Task: estimate the DFT-PBE result for the MgMnS₂(010) surface [Cm, no. 8] (3.6 Å thick film) (remark: not the ground state).
Answer: average nearest-neighbor distance 2.391 Å, height difference between the highest and lowest nuclei in the film 2.137 Å and separation of the closest pair of atoms 2.383 Å

As measured, ScN (Fm-3m) has a formation enthalpy of -284.5 kJ/mol (single crystal, 298 K).
Task: estimate the DFT-PBE result for rock-salt ScN [Fm-3m].
Answer: formation energy -1.92 eV per atom

Task: estimate the PBEsol+D3(BJ) result for the beta-Si₃N₄(0001) surface [P6₃/m, no. 176] (5.8 Å thick film).
Answer: ionization potential (IP) 6.24 eV

Q: What does PBE+D3 give for LuInGaAlO₆ [Cm, no. 8]?
A: The formation energy is -2.41 eV per atom.

Task: estimate the AM05 result for a neutral Zn vacancy defect in ZnS [I4̄m2, no. 119] (S-rich chemical potentials, 32 atoms per supercell, biaxial ε∥ = -1.2% in (001)) (remark: doubtful: it includes the strain energy of another functional's geometry).
Answer: E_f 2.69 eV

Q: What does DFT (LDA) give for the Li₂AuP(0001) surface [P6₃/mmc, no. 194] (3.9 Å thick film)?
A: The electronic density of states near the Fermi level (within about 0.2 eV) is 0.053 states/eV per atom.

Task: estimate the DFT-r2SCAN result for HfTi₃N₄ [C2/m, no. 12].
Answer: atomic volume 10.1 Å³ per atom

When LaAlO3 (phase not stated) is measured, the static permittivity is 25 (approximate).
Q: What does DFT-PBEsol give for LaAlO₃ [Imma, no. 74]?
A: The low-frequency dielectric constant is 26.3.

Task: estimate the DFT-PBEsol result for neutral Ge on the Si site (site 3 of 3) in NbTi₃Si₃Ge [Pm, no. 6] (32-atom supercell).
Answer: electronic density of states near the Fermi level (within about 0.4 eV) 0.586 states/eV per atom

Q: What does DFT-PBEsol give for a slab cut parallel to the (0001) plane of Mg₃Sn (approximately 10 Å thick, with Ag on the outermost Mg sites) (remark: doubtful)?
A: The electronic density of states near the Fermi level (within about 0.2 eV) is 0.431 states/eV per atom.

Q: What does DFT-PBE give for Si6CSn5 [Cm]?
A: The atomic volume is 22.3 Å³ per atom.

Task: estimate the MACE-MPA-0+D3(BJ) (machine-learned potential) result for In₂SeS [P3̄m1, no. 164].
Answer: bulk modulus K 33 GPa

Q: What does DFT-PBEsol give for MgCd₃Zn₂O₆ [P3m1, no. 156]?
A: The shear modulus (VRH average) is 56.03 GPa, the VRH Young's modulus is 150.3 GPa, the Poisson's ratio (Voigt–Reuss–Hill average) is 0.342, the polycrystalline longitudinal sound velocity is 5.662 km/s, the transverse sound velocity vt of the polycrystalline aggregate is 2.777 km/s and the Debye temperature derived from elastic moduli is 414.9 K.

Task: estimate the DFT-PBEsol result for the Ga₄AlP₅(100) surface [Imm2, no. 44] (5.8 Å thick film).
Answer: ionization potential (IP) 5.52 eV

Q: What does DFT-PBEsol give for a neutral Al vacancy defect (next to 1 As and 3 P) in In₂Al₂P₃As [Pm, no. 6] (32-atom simulation cell, with respect to the elemental phases)?
A: The E_f is 3.00 eV.

Q: What does PET-OMAD-S (machine-learned potential) give for the Ga₂PAs(112̄0) surface [P3m1, no. 156] (5.9 Å thick film)?
A: The E_surf is 0.70 J/m².